First-principles data

Crystal, Case, Functional, Remark, QCC C_Q for In-115 [MHz], η (EFG)
amorphous InGaZnO4 (a-InGaZnO4), "In atom (bonded to 6 O; 2.90 Å from the defect) at interstitial H (charge -1; as a hydroxyl; nearest metals Zn at 2.4 Å, Ga at 2.7 Å, In at 2.8 Å, In at 2.9 Å and Zn at 3.3 Å)", r2SCAN, "such values missed their lab check, which had only other elements; a learned potential made the glass; metals trap two of the electrons, and in HSE06 such forms are almost never as stable as charge +1; includes a lasting rearrangement of the glass", 219, 0.67